Computed values

Calculations on AgLiO₆Ta₂ (#65) (external pressure of 12 GPa) with PET-OMat-S+D3(BJ) (machine-learned potential) yield a volume per atom of 11.1 A^3/atom.